MoFeB [Fmmm], under biaxial strain of +1% in the (001) plane by GGA-PBE -> volume 11.0 Å³/atom